Simulation summary

formula & system & method & remark & potential energy change ΔE$_{pot}$ from the resting slab and far-off projectile [eV] \\
\hline
Si(100)-(2×1), with one H on each dimer atom & one impact of a neutral 25 eV H atom, incident along the normal, aimed at a point 0.1 Å from the highest Si atom, on a line that passes 0.58 Å from H 1.4 Å above the top and 0.10 Å from Si at the top, slab at 0 K, at the moment of the greatest force on the projectile & PBEsol on r²SCAN geometries & not checked against measurements; the pseudopotentials make the closest collision's repulsion too low; one trajectory, not a mean & 20.45 \\
α-quartz SiO$_2$(0001) bearing 9.7 nm⁻² geminal silanols, OH-to-Cl exchanged at 9.7 nm⁻² & one impact of a neutral 50 eV Ar atom, normal incidence, b(Cl) = 1.93 Å and b(O) = 0.54 Å, with Cl 0.7 Å above and O 1.4 Å below the top, T$_s$ = 0 K, taken at maximum projectile force & PBEsol on r²SCAN geometries & not checked against measurements; one trajectory, not a mean & 19.26 \\
β-Si$_3$N$_4$ (0001) face with 6.0 NH$_2$/nm² plus 6.0 NH/nm², after 4.0/nm² of the NH$_2$ were swapped for Cl & one impact of a neutral 25 eV Ar atom, incident along the normal, aimed at a point 0.1 Å from the highest Si atom, on a line that passes 0.53 Å from H 0.8 Å above the top and 0.93 Å from N at the top, slab at 0 K, at the moment of the greatest force on the projectile & RPBE on r²SCAN geometries & not checked against measurements; one trajectory, not a mean & 6.69 \\
fluorinated monoclinic HfO2(-111), with 18.3 F per nm², after adding 6.1 HF per nm² & one impact of a neutral 50 eV Ar atom, incident normal to the surface, aimed at a point 0.1 Å from the highest Hf atom, on a line 1.11 Å from F 1.6 Å above the top and 1.72 Å from F 1.2 Å above the top, slab at 0 K, at the time of maximum force acting on the projectile & r2SCAN & not checked against measurements; one trajectory, not a mean & 25.54 \\